rev-vdW-DF2 gives the band of the bend of OH bonded to Hf and Si (one mode per cell) at the reacting site before the step O-HfI3* + H → O-HfI2* + HI (earlier: HfI4 binds at O-H and loses I as HI) on SiO2(101) (α-cristobalite, 4.9 single silanols/nm²) (simulation cell of 1.6 nm²) (remark: not checked against measurements) an infrared band strength per cell for out-of-plane polarisation of 100 km/mol.